Simulation summary

1. Ca2Fe2O5 (Pmmm): r2SCAN+U density 4.15 g cm⁻³ [experiment: Ca2Fe2O5 (orthorhombic, Pnma): density = 4026 kg/m³, or 4.026 g/cm³ (X-ray density)]